Simulation summary

* orthorhombic K2NaGaP2 (space group Ibam): r2SCAN+rVV10 mean Bader charge (K) 0.75 e, mean Bader charge (Na) 0.79 e, mean Bader charge (Ga) 0.76 e, mean Bader charge (P) -1.53 e
* tetragonal LaZnAl3 (space group I-4m2): r2SCAN colour CIELAB (L*) 81, colour CIELAB (a*) 1, colour CIELAB (b*) -3, colour CIELAB (C*) 3
* tetragonal LaPtAgSn2 (space group P4/nmm): r2SCAN calculated band gap 0.00 eV
* ThFe5P3 (space group Pnma): r2SCAN calculated band gap with spin-orbit coupling 0.00 eV
* monoclinic AuSbTe4 (space group C2/m): r2SCAN+rVV10 elastic constant (C46) -3.5 GPa
* orthorhombic La5N4F (space group Immm): r2SCAN width of hyperbolic range 0.00 eV, mean interband ε2 from 800 to 2500 nm 5.3
* tetragonal CuMnFeO4 (space group P4_122): r2SCAN+U energy above hull 43 meV/atom, density 5.41 g/cm³
* orthorhombic ordered Hg0.5Zn0.5S (space group Pmn2_1): r2SCAN shear modulus 23.3 GPa, Young's modulus 62.5 GPa, Poisson ratio 0.34, density 6.09 g/cm³, hydrostatic bulk modulus 66.4 GPa, universal anisotropy index 1.1